SiH4 adsorbed on a free sheet of graphene, coverage 0.77 per nm², intact by r2SCAN+rVV10 -> deformation energy of the surface 0.00 eV, adsorbate strain energy (distortion/interaction analysis) 0.00 eV, interaction energy (E_int) of the distorted fragments, adsorbate and surface -0.21 eV, non-local dispersion part of the adsorption energy -0.12 eV, zero-point energy change upon adsorption (ΔZPE) 0.03 eV, maximum adsorbate vibrational wavenumber (harmonic approximation) 2236 cm-1
CF3COOH/α-MoO3(010) (clean surface), coverage 0.77 per nm², intact by r2SCAN+rVV10 -> deformation energy of the surface 0.06 eV, adsorbate strain energy (distortion/interaction analysis) 0.03 eV, interaction energy (E_int) of the distorted fragments, adsorbate and surface -0.61 eV, non-local dispersion part of the adsorption energy -0.25 eV
GaCl3 adsorbed on bare anatase TiO2(101), coverage 0.86 per nm², intact by r2SCAN+rVV10 -> deformation energy of the surface 0.81 eV, adsorbate strain energy (distortion/interaction analysis) 0.76 eV, interaction energy (E_int) of the distorted fragments, adsorbate and surface -3.80 eV, non-local dispersion part of the adsorption energy -0.42 eV, zero-point energy change upon adsorption (ΔZPE) 0.03 eV, maximum adsorbate vibrational wavenumber (harmonic approximation) 427 cm-1
CHF3/α-Al2O3(0001) (clean surface), coverage 0.73 per nm², intact by r2SCAN+rVV10 -> deformation energy of the surface 0.18 eV, adsorbate strain energy (distortion/interaction analysis) 0.21 eV, interaction energy (E_int) of the distorted fragments, adsorbate and surface -1.23 eV, non-local dispersion part of the adsorption energy -0.19 eV, zero-point energy change upon adsorption (ΔZPE) 0.02 eV, maximum adsorbate vibrational wavenumber (harmonic approximation) 3094 cm-1
CF3 adsorbed on the clean NiSi(010) surface, indexed in the Pnma setting with b shortest, coverage 0.89 per nm², intact by r2SCAN+rVV10 (remark: the thin slab distorts; the surface is metastable, as it has a lower form; at best metastable, as a reacted form is lower in r2SCAN+rVV10) -> deformation energy of the surface 0.05 eV, adsorbate strain energy (distortion/interaction analysis) 0.24 eV, interaction energy (E_int) of the distorted fragments, adsorbate and surface -3.00 eV, non-local dispersion part of the adsorption energy -0.21 eV, zero-point energy change upon adsorption (ΔZPE) 0.03 eV, maximum adsorbate vibrational wavenumber (harmonic approximation) 1126 cm-1
ZnEt2 adsorbed on β-Si3N4(0001) with 6.0 NH2 and 6.0 NH per nm², coverage 0.67 per nm², intact by r2SCAN+rVV10 -> deformation energy of the surface 0.26 eV, adsorbate strain energy (distortion/interaction analysis) 0.25 eV, interaction energy (E_int) of the distorted fragments, adsorbate and surface -1.26 eV, non-local dispersion part of the adsorption energy -0.37 eV
Mo(C6H6)2 on amorphous Si2N2O with 1.7 NH2/nm², 3.4 OH/nm² and 3.4 NH/nm², coverage 0.85 per nm², intact by r2SCAN+rVV10 (remark: one small patch, and a learned potential made the glass; the surface is metastable, as it has a lower form) -> deformation energy of the surface 0.16 eV, adsorbate strain energy (distortion/interaction analysis) 0.04 eV, interaction energy (E_int) of the distorted fragments, adsorbate and surface -1.02 eV, non-local dispersion part of the adsorption energy -0.56 eV
CF3I on unpassivated, bare Cu(111), coverage 1.14 per nm², intact by r2SCAN+rVV10 -> deformation energy of the surface 0.03 eV, adsorbate strain energy (distortion/interaction analysis) 0.14 eV, interaction energy (E_int) of the distorted fragments, adsorbate and surface -0.88 eV, non-local dispersion part of the adsorption energy -0.36 eV, zero-point energy change upon adsorption (ΔZPE) -0.01 eV, maximum adsorbate vibrational wavenumber (harmonic approximation) 1173 cm-1